Computed values

[r²SCAN] SiO2/Si(001) (model 2), Si dangling bond (backed by three Si, a centre of the Pb family) near the interface, 1.1 Å into the Si from interface 1, total charge 0, reaction: Si-H → H in one of that atom's back bonds (remark: one path at one site in one model; only H's modes are counted, with one too many at the saddle; the same calculation in HSE06 missed its lab check): zero-point correction to the forward barrier (with hydrogen) = -0.026 eV, zero-point correction to the forward barrier (with deuterium) = -0.019 eV, zero-point correction to the reverse barrier (with hydrogen) = -0.007 eV, zero-point correction to the reverse barrier (with deuterium) = -0.005 eV, zero-point correction to the reaction energy (with hydrogen) = -0.019 eV, zero-point correction to the reaction energy (with deuterium) = -0.014 eV
[r²SCAN] Ge DB backed by three Ge atoms near the Ge(001)/HfO2 interface, 0.7 Å into the Ge from interface 2, the lower (001) face of Ge against HfO2, total charge 0, reaction: Ge• + H2 → Ge-H + H (remark: one path at one site in one model; the released atom ends up bonded, not free; an end point may not be fully relaxed; more than one step, with one saddle converged; the path dips below its end; only H's modes are counted; not checked against measurements): zero-point correction to the forward barrier (with hydrogen) = -0.162 eV, zero-point correction to the forward barrier (with deuterium) = -0.115 eV, zero-point correction to the reverse barrier (with hydrogen) = -0.128 eV, zero-point correction to the reverse barrier (with deuterium) = -0.090 eV, zero-point correction to the reaction energy (with hydrogen) = -0.035 eV, zero-point correction to the reaction energy (with deuterium) = -0.025 eV